Simulation summary

DFT-r2SCAN predicts that Ag2CdSiO4 (space group I-4) has a volume per atom of 13.3 Å³/atom.

DFT-r2SCAN predicts that YBiGaSbO₇ (space group Ima2) has a volume per atom of 12.6 Å³/atom.